Within one-shot HSE06 on r2SCAN+rVV10 orbitals and geometries, a free-standing (-101) film of 8 cation layers cut from monoclinic (P21/c) Hf0.5Zr0.5O2 (Hf and Zr in alternate planes, with 3 × (O replaced by NH) on each face per 35 Å² cell) (remark: not checked against measurements) is found to have a surface energy σ (mean of both faces, relative to the crystal and free NH3 and H2O at 0 K) of 2.7 J m⁻², a ΔE vs. bulk m-phase (P21/c) and free NH3 and H2O at 0 K of 731.7 meV per cation and a reaction energy relative to the bare film per O replaced by NH, with NH3 consumed and H2O released (negative if favorable) of 0.920 eV.
Within LDA on r2SCAN+rVV10 geometries, a freestanding (101)-oriented HfO2 thin film 12 cation layers thick, cut from the ferroelectric orthorhombic Pca2_1 phase (polar axis [001], adsorbed species: OH⁻ (positive face) and H⁺ (negative face), 1 each per 36 Å²) (remark: not checked against measurements) is found to have a surface energy σ (mean of both faces, relative to the crystal and free H2O at 0 K) of 1.4 J m⁻², a total energy referenced to the bulk monoclinic (P21/c) crystal and isolated H2O molecules at T = 0 K of 315.5 meV per cation, a bulk energy of the parent phase with respect to monoclinic P21/c bulk of 48.6 meV per cation and a ΔE_rxn per pair of charges added to the faces (clean-slab reference, H2O consumed, exothermic if negative) of -4.325 eV.
a free-standing (100) film of 6 cation layers cut from antipolar orthorhombic (Pbca) ZrO2 (indexed on a 10.1 × 5.3 × 5.1 Å cell, at -1.5% biaxial strain, bare) was studied in PBEsol on r2SCAN+rVV10 geometries (remark: not checked against measurements), where its surface energy σ (mean of both faces, relative to the equally strained crystal) equals 1.8 J m⁻², its energy relative to the unstrained bulk monoclinic (P21/c) phase equals 542.1 meV per cation, its energy of the equally strained parent crystal relative to the unstrained bulk monoclinic (P21/c) phase equals 53.8 meV per cation and its size of the vacuum-level shift from one face to the other equals 0.00 eV.